{"compound": "tetragonal In3As2Sb", "space_group": "#119", "method": "DFT (PBE)", "lattice constant a [Å]": 4.476, "lattice constant c [Å]": 19.11}
{"compound": "hexagonal MoSeTe", "space_group": "#187", "system": "point defect Sb_{Te}, 1-in-8 replacement", "method": "r²SCAN+D3(BJ)", "lattice constant a [Å]": 3.400, "lattice constant c [Å]": 13.63, "mean distance from the doped site to its 3 nearest neighbours [Å]": 2.758, "change in volume per atom [%]": -0.335}
{"compound": "tetragonal titanium sulfide (TiS2)", "space_group": "#141", "system": "vanadium substitutional on titanium, 1-in-8 replacement", "method": "DFT (PBEsol)", "lattice constant a [Å]": 6.759, "lattice constant c [Å]": 9.501, "mean distance from the doped site to its 6 nearest neighbours [Å]": 2.349, "change in volume per atom [%]": -2.365}
{"compound": "Zr3VO8", "space_group": "Immm", "method": "DFT (PBE)", "lattice constant a [Å]": 6.356, "lattice constant b [Å]": 6.818, "lattice constant c [Å]": 6.819, "density [g/cm³]": 5.086, "mean distance to the nearest neighbour [Å]": 2.014, "shortest distance between two atoms [Å]": 1.950}
{"compound": "Hf3Zr3C2N2", "space_group": "P1", "system": "Se substituting for N (next to 4 Hf and 2 Zr), 1 in 6", "method": "DFT (LDA)", "lattice constant a [Å]": 3.288, "lattice constant b [Å]": 5.693, "lattice constant c [Å]": 8.035, "mean distance from the doped site to its 6 nearest neighbours [Å]": 2.493, "change in volume per atom [%]": 3.813}
{"compound": "Mg2Zn3O5", "space_group": "R-3m", "system": "Cu substituting for Zn (site 1 of 2), 11.1% Cu", "method": "DFT (PBE)", "lattice constant a [Å]": 3.060, "lattice constant c [Å]": 37.18, "mean distance from the doped site to its 6 nearest neighbours [Å]": 2.178, "change in volume per atom [%]": 0.095}
{"compound": "cubic ZrSiO4", "space_group": "#216", "method": "DFT (PBE)", "lattice constant a [Å]": 8.293}
{"compound": "sudovikovite (PtSe2)", "method": "r²SCAN+D3(BJ)", "lattice constant a [Å]": 3.733, "density [g/cm³]": 9.335, "mean distance to the nearest neighbour [Å]": 2.514, "mean spacing of the layers [Å]": 5.204, "experiment": "a = 3.728, c = 5.081 Å (Cd(OH)2 type, 293 K, X-ray powder diffraction), density = 9.53 g/cm³"}
{"compound": "CdZnSSe", "space_group": "R3m", "method": "DFT (PBEsol)", "lattice constant a [Å]": 4.045, "lattice constant c [Å]": 19.86, "density [g/cm³]": 5.115, "mean distance to the nearest neighbour [Å]": 2.397, "shortest distance between two atoms [Å]": 2.312}
{"compound": "monoclinic tin germanide (SnGe9)", "space_group": "#8", "system": "point defect Ga_{Ge} (site 5 of 9), 1-in-27 replacement", "method": "DFT (PBEsol)", "lattice constant a [Å]": 7.049, "lattice constant b [Å]": 4.070, "lattice constant c [Å]": 16.87, "mean distance from the doped site to its 4 nearest neighbours [Å]": 2.452, "change in volume per atom [%]": -0.197}
{"compound": "trigonal Sb2TeSe", "space_group": "#156", "method": "PBE+D3(BJ)", "lattice constant a [Å]": 4.192, "lattice constant c [Å]": 22.81}
{"compound": "CsAlO2", "space_group": "Fd-3m", "system": "N substituting for O, 1 in 16", "method": "DFT (LDA)", "lattice constant a [Å]": 8.084, "mean distance from the doped site to its 2 nearest neighbours [Å]": 1.821, "change in volume per atom [%]": 0.941}